Simulation summary

Within r2SCAN, the (110) surface plane of SrAg₂Au₄ (space group I4/mmm) is found to have a surface energy of 0.72 J m-2.